DFT-PBEsol predicts that the band of the Si-O stretch of OH bonded to Si (mixed with the bend of OH bonded to Si; motion of the slab's own bonds; the 2nd highest in wavenumber of 3 such; one mode per cell) at the reacting site after the step O-HfBr3* + H → O-HfBr2* + HBr (earlier: HfBr4 binds at O-H and loses Br as HBr) on low-cristobalite SiO2(101) (single-silanol coverage: 4.9 nm⁻²) (cell covering 1.6 square nanometres) (remark: such values missed their lab check in r2SCAN+rVV10; the product may have lower forms) has a harmonic wavenumber of 900 cm-1.